Computed values

CsTl2Sc3F12 (R-3m) by r2SCAN shifted to the HSE06 gap + spin-orbit coupling -> n(0) 1.57, ε∞ 2.45, refractive index n (λ = 589 nm) 1.58, static electronic birefringence 0.037, optical birefringence at 589 nm 0.038, Abbe number 44
RbThTcN4 (P21/m) by r2SCAN shifted to the HSE06 gap -> n(0) 2.34, ε∞ 5.48, refractive index n (λ = 589 nm) 2.50, static electronic birefringence 0.392, optical birefringence at 589 nm 0.517, Abbe number 9.3